First-principles data

ZrO2 in the polar orthorhombic Pca2_1 structure with Gd replacing 6.25% and Ce replacing 3.12% of the cations, charge-balanced by vacancies on 1.56% of the O sites, stress-free, one quasi-random Zr29Gd2CeO63 cell by GGA-PBEsol (remark: not checked against measurements) => lattice parameter a 5.275 angstrom, cell length b 5.084 angstrom, lattice parameter c 5.115 angstrom
Al–ligand bond cleavage in Al(CH3CH(CH3)O)(C2H5)* yielding Al(C2H5)* + CH3CH(CH3)O* on the Al-terminated γ-TiAl (110) facet by r2SCAN+rVV10//rev-vdW-DF2 (remark: the same calculation in rev-vdW-DF2 missed its lab check; the slab's lower magnetic state isn't used) => reaction barrier measured from the adsorbed reactant 0.64 eV